amorphous InGaZnO4 (cooled at 3 K/ps), H atom (neighbours Zn at 1.82 Å (which has 4 O); nearest O at 2.52 and 2.54 Å) with the most spin in its sphere at interstitial H (charge 0; as H on metal; nearest metals Zn at 1.8 Å, Ga at 2.7 Å, Zn at 2.8 Å, Ga at 3.1 Å and Ga at 3.2 Å)
functional: LAK on r²SCAN geometries
remark: a learned potential made the glass; this form is never the stable one in HSE06
local s spin magnetization inside the PAW sphere: 0.304 electrons